{"compound": "MnAs2S4", "space_group": "C2/c, No. 15", "method": "r²SCAN+rVV10", "site magnetic moment (max.) [μ_B]": 4.08, "μ_0M [T]": 0.00, "energy gain of the FM state over the most stable alternative spin configuration [meV per magnetic atom]": -146}
{"compound": "PbCu2Cl6", "space_group": "P21, No. 4", "method": "r²SCAN+rVV10", "site magnetic moment (max.) [μ_B]": 0.58, "μ_0M [T]": 0.00, "energy gain of the FM state over the most stable alternative spin configuration [meV per magnetic atom]": -2}
{"compound": "Li5V3O8", "space_group": "C2", "method": "DFT (r2SCAN)", "V/N [Å^3/atom]": 8}
{"compound": "NdNbN2", "space_group": "Fd-3m, No. 227", "method": "DFT (PBE)", "shear modulus [GPa]": 115, "tensile modulus [GPa]": 292}
{"compound": "stannite Cu2HgSiTe4", "space_group": "I-42m, No. 121", "method": "r²SCAN+rVV10", "calculated band gap E_g [eV]": 0.3}
{"compound": "ScTe", "space_group": "P63/mmc", "system": "no spin", "method": "DFT (r2SCAN)", "shear modulus [GPa]": 34, "tensile modulus [GPa]": 88}
{"compound": "Pb2Cu5O8", "space_group": "Imm2, No. 44", "method": "DFT (r2SCAN)", "magnetization M [μ_B/atom]": 0.1}
{"compound": "Cs2Pt3Se4", "space_group": "R-3m, No. 166", "method": "HSEsol", "calculated smallest direct band-gap energy E_g,dir [eV]": 2.52, "density [g/cm3]": 7.03, "signed distance to the hull of all other phases (positive above) [meV/atom]": -34}
{"compound": "KCaP", "space_group": "P-6m2, No. 187", "method": "HSEsol", "calculated smallest direct band-gap energy E_g,dir [eV]": 0.81, "density [g/cm3]": 1.82}
{"compound": "KPt5Si3", "space_group": "Cmcm, No. 63", "method": "DFT (r2SCAN)", "magnetization M [μ_B/atom]": 0.0}
{"compound": "Tl3MoCl5", "space_group": "Cmme", "method": "r²SCAN+U+rVV10", "formation energy [eV atom⁻¹]": -1.1}
{"compound": "KZnAs", "space_group": "P-6m2, No. 187", "method": "r²SCAN+rVV10", "formation energy [eV atom⁻¹]": -0.6}
{"compound": "ZnInGaS4", "space_group": "R3m, No. 160", "method": "DFT (r2SCAN)", "optical dielectric constant calculated with r2SCAN": 7.03}
{"compound": "AlO(OH)", "space_group": "Cmc21, No. 36", "method": "r²SCAN+rVV10", "calculated smallest direct band-gap energy E_g,dir [eV]": 6.16}
{"compound": "wurtzite MgTe", "space_group": "P63mc", "method": "hybrid DFT (HSE06)", "calculated smallest direct band-gap energy E_g,dir [eV]": 3.37, "experiment": "band gap 3.49 eV (β, wurtzite, direct)"}
{"compound": "Ti6TlPbN", "space_group": "P3m1, No. 156", "method": "DFT (LDA)", "formation energy [eV atom⁻¹]": -0.6}
{"compound": "Na3PO4", "space_group": "Fm-3m, No. 225", "method": "hybrid DFT (HSE06)", "calculated band gap E_g [eV]": 3.5}
{"compound": "Hf2Cr3Re", "space_group": "P63/mmc, No. 194", "method": "DFT (r2SCAN)", "formation energy [eV atom⁻¹]": -0.1}
{"compound": "LiGd2AsO6", "space_group": "P21/c", "method": "DFT (PBE)", "site magnetic moment (max.) [μ_B]": 6.81, "μ_0M [T]": 0.00, "energy gain of the FM state over the most stable alternative spin configuration [meV per magnetic atom]": -3}
{"compound": "MnCu", "space_group": "Pnma, No. 62", "system": "double counting: fixed, kelvin: 600", "method": "PBEsol+DMFT at 600 K with a fixed double counting", "magnetic-ion contribution to the states at the poorer edge of the DMFT gap (0 if there is no gap or a wide band sets it) [%]": 0.0}
{"compound": "La2Cd3Cl12", "space_group": "P-3, No. 147", "system": "no spin", "method": "r²SCAN+rVV10", "density [g/cm3]": 4.21, "cohesive energy [eV atom⁻¹]": 3.67}
{"compound": "thortveitite-type Mn2P2O7", "method": "a test of r²SCAN+U's magnetic order (no splitting calculated)", "average altermagnetic spin splitting (HSE06) [eV]": 0.000}
{"compound": "Sr2SiO4", "space_group": "Pnma, No. 62", "method": "DFT (r2SCAN)", "calculated band gap E_g [eV]": 4.1}
{"compound": "Na3ScI2Br4", "space_group": "P21/c, No. 14", "method": "r²SCAN+rVV10", "V/N [Å^3/atom]": 30}